Calculated properties

formula, method, remark, result
TeO2(101) [P41212]/AlTaO4(010) [Pbcn] interface, r²SCAN+rVV10 with HSE06 band edges, -, valence offset (film less substrate) 0.06 eV; conduction offset (film less substrate) -0.80 eV
YH2(110) [Fm-3m]/HfSiO4(101) [I41/amd] stack, r²SCAN+rVV10 with HSE06 band edges, this method failed a lab check: a barrier's change between two metals on one substrate, electron barrier 2.34 eV; hole barrier 4.95 eV
TaPd3 on GaN(0001), r²SCAN with HSE06 band edges, this method failed its lab check, electron barrier 0.92 eV; hole barrier 2.23 eV
TaRu/β-Ga2O3(010), r²SCAN, -, interface energy 0.30 J/m²